1. MnRh2O4 in Fd-3m: r2SCAN+U calculated density 6.70 g/cm3, energy relative to the most stable decomposition products -15 meV per atom
2. ZrVO$_4$ in P2/c, temperature: 600, mass of: Zr, mass: 31.0: Boltzmann equation in r2SCAN+U, with Zr's mass set to 31 (remark: without scattering by spins) Tr(κ$_{ph}$)/3 at T = 600 K from the phonon Boltzmann equation at the r2SCAN+U level, with one atomic species assigned a different mass 5.36 W/(m·K), largest principal value of the r2SCAN+U BTE lattice thermal conductivity tensor at 600 K after mass substitution on one element 6.41 W/(m·K), lattice thermal conductivity along the least conductive direction at 600 K (BTE, r2SCAN+U, atomic mass of one element modified) 4.08 W/(m·K), lattice thermal conductivity anisotropy ratio κ$_{max}$/κ$_{min}$ at 600 K (BTE, r2SCAN+U, one element's mass changed) 1.57, average isotopically pure lattice thermal conductivity at 600 K (BTE, r2SCAN+U, atomic mass of one element modified) 5.36 W/(m·K), lattice thermal conductivity along the a axis at 600 K from the Boltzmann transport equation using r²SCAN+U, with the mass of one element altered 5.70 W/(m·K)
3. TeF6 in Pnma, (011) surface: r2SCAN+rVV10 specific surface energy 0.12 J/m²
4. magnesium cyanamide in R$\bar{3}$m: r2SCAN+rVV10, harmonic min. optical phonon freq. at Γ (DFT-r2SCAN, neg. if imag.) 263 cm⁻¹, r2SCAN frequency of the highest-lying Γ phonon before the LO-TO correction 2143 cm⁻¹, min. cell-doubling phonon freq. (r2SCAN, imaginary as negative) 25 cm⁻¹, r2SCAN imaginary soft-mode frequency (most negative value, 0 if none) 0 cm⁻¹, max. phonon freq. (r2SCAN) 2288 cm⁻¹, first moment of the normalized r2SCAN phonon density of states 600 cm⁻¹
5. Cu$_3$SbTe$_4$(112) in I$\bar{4}$2m: DFT (r2SCAN) specific surface energy 0.29 J/m²
6. double perovskite La$_2$MgGeO$_6$: r2SCAN+rVV10 E$_{form}$ -3.19 eV/atom
7. TbNiGe in Pnma: DFT (r2SCAN) increase in Raman shift of the highest-energy Raman-allowed mode under a linear compression of 1% 11.9 cm⁻¹
8. beryllium telluride in F$\bar{4}$3m: evGW0 theoretical band gap 3.34 eV [experiment: band gap = 2.8 eV (indirect)]
9. BaZn$_2$Si$_2$O$_7$ in Cmcm: Boltzmann equation in r2SCAN off-diagonal share of the lattice thermal conductivity at 300 K from r2SCAN Boltzmann transport 11.48 %, κ$_{ph}$ anisotropy ratio (max/min, 300 K, r2SCAN-BTE) 1.71, worst-direction phonon thermal conductivity k$_{ph}$ at 300 K (Boltzmann transport, r2SCAN) 1.98 W/(m·K), mean relative phonon linewidth at 300 K (BTE, r2SCAN) 2.35 %, average κ$_L$ at 300 K (BTE, r2SCAN) 2.76 W/(m·K)
10. Na$_2$HgPb(021) in Cmcm: r2SCAN+rVV10 specific surface energy 0.51 J/m²
11. stannite CuZn$_2$GaS$_4$: hybrid DFT (HSE06) (remark: without LO-TO splitting) maximum zone-center phonon frequency (no LO-TO splitting) 355 cm⁻¹
12. 15R-zinc sulfide in R3m: HSE06+D3 E$_{form}$ -0.96 eV/atom [experiment: ZnS (phase not stated): formation enthalpy = -205.6 kJ/mol (298 K)]
13. Ga8GeO14 in Pmc21: hybrid DFT (HSE06) theoretical minimum vertical gap between the valence and conduction bands 3.39 eV, bandgap calculated with spin–orbit coupling (SOC) 3.38 eV
14. strontium zinc oxide in Pmc2$_1$: HSE06, of the electrons alone, at long wavelengths linear birefringence 0.060, real part of the refractive index 1.877
15. AgCuHgGeTe$_4$ in I$\bar{4}$: r2SCANh E$_{form}$ -0.18 eV/atom
16. CuMnBr$_4$ in I$\bar{4}$: DFT (r2SCAN) bulk modulus B 7 GPa
17. SrZnCr(PO$_4$)$_2$ in P$\bar{1}$: r2SCAN+U calculated density 4.22 g/cm3, energy relative to the most stable decomposition products 37 meV per atom
18. Li$_5$H$_4$ in P$\bar{3}$m1: r2SCAN+rVV10 calculated density 0.78 g/cm3, energy relative to the most stable decomposition products 24 meV per atom, E$_{coh}$ 2.34 eV/atom, DOS at the Fermi level 0.05 per eV per atom
19. PbCu$_2$O$_2$ in C2/c: Boltzmann equation in r2SCAN off-diagonal share of the lattice thermal conductivity at 300 K from r2SCAN Boltzmann transport 5.31 %, κ$_{ph}$ anisotropy ratio (max/min, 300 K, r2SCAN-BTE) 1.35, worst-direction phonon thermal conductivity k$_{ph}$ at 300 K (Boltzmann transport, r2SCAN) 2.58 W/(m·K), mean relative phonon linewidth at 300 K (BTE, r2SCAN) 2.13 %, r2SCAN direction-averaged lattice thermal conductivity κ$_L$ at 300 K 2.94 W/(m·K)
20. ScMo$_2$O$_6$(20$\bar{1}$) in P2$_1$/c: DFT (r2SCAN) work function Φ 4.96 eV
21. YMn2Pd9 in P4/mmm: DFT (r2SCAN) volume 15.6 Å³/atom
22. YMoN2 in P-1: DFT (r2SCAN) volume 11.9 Å³/atom
23. Ti4SiN3 in P63/mmc: r2SCAN, for the best-conducting or the mean polarisation (remark: above a zero of ε1 at 3.34 eV that is too damped to count) lowest plasmon energy for the most conductive or the average polarisation 14.13 eV
24. La$_2$Rh$_6$B in Fm$\bar{3}$m: DFT (r2SCAN) clean-limit London penetration depth (r2SCAN, with any spin-orbit correction) 43 nm, intrinsic coherence length ξ$_0$ (r²SCAN, SOC-corrected where applicable) 2230 nm, λ$_{ep}$⟨(ħω)²⟩ in r²SCAN, including any correction for spin–orbit coupling 132 meV², logarithmically averaged phonon energy ħω_log 14.5 meV